Computed values

Q: What does r²SCAN (VASP, free layers: 2, k points: 12, layers: 4) give for O adsorbed on an Os/Pt/Os(0001) sandwich structure strained by +3%?
A: The O adsorption energy at 1/4 ML coverage is -3.28 eV and the change in surface work function upon adsorption of 1/4 ML is -0.23 eV.

Task: estimate the HSE06 (VASP, on relaxed structures, hybrid on mesh: True, spin orbit: False) result for Ge diffusion via the O–Si⁴⁺–O path around site 17 (∠Si–O–Si = 142° and 165°) in Si(001)/SiO2 interface model A at a strain of -0.2%.
Answer: energy barrier for the hop 0.85 eV

Task: estimate the the mean of r²SCAN and BEEF-vdW result for oxygen adsorbed on Pt(111) strained by -1%.
Answer: O adsorption energy at 1/4 ML coverage -0.96 eV, differential O adsorption energy from 1/4 to 1/2 ML -0.38 eV, differential O adsorption energy from 1/2 to 1 ML 0.8 eV, change in surface work function upon adsorption of 1/4 ML 0.11 eV, perpendicular stretch frequency ν⊥ of O adatoms at 1/4 ML 466 cm-1 and energy cost of switching the first and second atomic layers with O on the surface 0.00 eV/atom

Task: estimate the HSE06+SOC result for the Ga-for-Ge substitution at plane 4, site 7 (3 Ge + 1 Si coordination) in wide sample 7 of the a-Ti0.50(Si,Ge)0.50-on-Si0.5Ge0.5 contact.
Answer: E_seg relative to the bulk -0.36 eV and n-SBH change 0.362 eV